compound & space group & system & theory & remark & result \\
\hline
monoclinic Al$_2$GaSc$_3$N$_6$ & Cm & at the lattice parameters of Sc$_3$InAl$_2$N$_6$ & r2SCAN & doubtful & direction-averaged hole mass m$_h$ (harmonic mean) 5.894 m_0 \\
orthorhombic Ge$_3$N$_2$O$_3$ & Cmc2$_1$ & - & mBJ & doubtful & direction-averaged hole mass m$_h$ (harmonic mean) 1.597 m_0 \\
rhombohedral Au$_3$PS$_3$ & R3c & - & PBEsol & - & direction-averaged hole mass m$_h$ (harmonic mean) 0.956 m_0 \\
monoclinic GaIn$_3$Te$_4$ & Pm & - & r2SCAN+D3(BJ) & - & direction-averaged hole mass m$_h$ (harmonic mean) 0.183 m_0 \\
MgH4ZnO4 & P2/m & - & r2SCAN+D3(BJ) & doubtful & direction-averaged hole mass m$_h$ (harmonic mean) 1.348 m_0 \\
CdHgZn3S5 & R3m & -1.6% biaxial strain in the (0001) plane & PBEsol & - & direction-averaged hole mass m$_h$ (harmonic mean) 0.336 m_0; strain energy per atom 4.445 meV/atom; mean in-plane stress σ$_∥$ (positive = tensile) -1.942 GPa \\
orthorhombic TiHfO$_4$ & Pmc2$_1$ & +1.5% equibiaxial strain in (100), other strain components zero & AM05 & - & direction-averaged hole mass m$_h$ (harmonic mean) 2.463 m_0 \\
tetragonal TaYO$_4$ & P-4m2 & - & PBE & - & direction-averaged hole mass m$_h$ (harmonic mean) 1.389 m_0 \\
Zr2Br5Cl3 & P1 & +2.4% biaxial strain in the (010) plane & LDA & doubtful & direction-averaged hole mass m$_h$ (harmonic mean) 1.433 m_0 \\
hexagonal Hf$_2$SrPbO$_6$ & P-6m2 & at the lattice parameters of PbSrPt$_2$O$_6$ & LAK & doubtful & direction-averaged hole mass m$_h$ (harmonic mean) 1.466 m_0 \\
GeSi3O8 & Pmmm & -1.5% uniaxial strain along [001], other dimensions held & PBE & - & direction-averaged hole mass m$_h$ (harmonic mean) 1.293 m_0; strain energy per atom 3.138 meV/atom; uniaxial stress (tension positive) -8.107 GPa \\
rhombohedral AlB$_5$N$_6$ & R32 & -1.6% uniaxial strain parallel to [11-20] & PBE+D3(BJ) & - & direction-averaged hole mass m$_h$ (harmonic mean) 1.671 m_0; strain energy per atom 3.456 meV/atom; uniaxial stress (tension positive) -6.941 GPa \\
trigonal Mo$_2$SSe$_3$ & P3m1 & +2% equibiaxial strain in (0001), other strain components zero & LDA & - & direction-averaged hole mass m$_h$ (harmonic mean) 0.837 m_0; strain energy per atom 11.95 meV/atom; mean in-plane stress σ$_∥$ (positive = tensile) 4.841 GPa \\
trigonal AlYN$_2$ & P3m1 & - & r2SCAN & - & direction-averaged hole mass m$_h$ (harmonic mean) 1.792 m_0 \\
monoclinic CuRb$_3$O$_2$ & P2$_1$/c & - & PBEsol & doubtful & direction-averaged hole mass m$_h$ (harmonic mean) 9.257 m_0 \\
monoclinic TaAlO$_4$ & C2/m & -3.6% equibiaxial strain in (001), other strain components zero & PBEsol & - & direction-averaged hole mass m$_h$ (harmonic mean) 2.381 m_0; mean in-plane stress σ$_∥$ (positive = tensile) -19.99 GPa \\